With DFT-r2SCAN, we obtain for Ca4IrO6 (R-3c, rhombohedral) a shear modulus of 47 GPa and a Young's modulus of 125 GPa.

Calculations on Fe13Ga3 (Amm2, orthorhombic) with DFT-r2SCAN yield a shear modulus of 64 GPa and a Young's modulus of 168 GPa.

With DFT-r2SCAN, we obtain for BaZn2Si2O7 (Cmcm) a shear modulus of 30 GPa and a Young's modulus of 81 GPa.

Calculations on Cd3BeS4 (I-42m) with r²SCAN+rVV10 yield a shear modulus of 24 GPa and a Young's modulus of 64 GPa.

Calculations on HfOTi2 (Cmmm, orthorhombic) with DFT-r2SCAN yield a shear modulus of 108 GPa and a Young's modulus of 264 GPa.

Calculations on Ca2CuO8P2 (P-1, triclinic) with r²SCAN+U+rVV10 yield a shear modulus of 33 GPa and a Young's modulus of 86 GPa.

With DFT-r2SCAN, we obtain for NaSrGaF6 (P212121) a shear modulus of 20 GPa and a Young's modulus of 52 GPa.

Calculations on Al2Cu5Pd (Pbam, orthorhombic) with DFT-r2SCAN yield a shear modulus of 50 GPa and a Young's modulus of 136 GPa.